Computed values

With MS2, we obtain for As on the Si site (next to 2 Si and 4 Ti) in ordered Hf0.25Ti0.75Si2 (C2) (1 in 24) (remark: doubtful: it includes the strain energy of another functional's geometry) an energy of substitution of 0.3 eV. With DFT-PBE, we obtain for the (110) surface of Sn (Fm-3m) (8.5 Å film) a density of states within about 0.2 eV of the Fermi energy of 0.649 states/eV per atom. With DFT-PBEsol, we obtain for SnHfGeSiO8 (Pm) an electron effective mass of 0.32 m_0. Calculations on a neutral vacancy on the Nb sublattice (site 4 of 4) in TaNb5C6 (P-6) (36-atom cell) with DFT-PBEsol yield a density of states within about 0.4 eV of the Fermi energy of 0.345 states/eV per atom. Calculations on Sc on the Ti site in TiTaSi4 (C2) (1 in 5) with PET-MAD-S 1.6 (machine-learned potential) yield an energy of substitution of 0.3 eV. With DFT-r2SCAN, we obtain for CoFe7N2 (P4/mmm) a net magnetization of 2.1 μB/atom. Calculations on a neutral Pt vacancy in Ru2Pt (R32) (24-atom cell, Pt-rich) with DFT-r2SCAN yield a defect formation enthalpy ΔH_f of 1.7 eV. Calculations on Al substituting for Mo in WMoO2S2 (P-6m2) (under -1% of biaxial strain in the (0001) plane (on the ordered crystal's own axes), 1 in 4) with PBE+D3(BJ) yield an energy of substitution of 0.9 eV.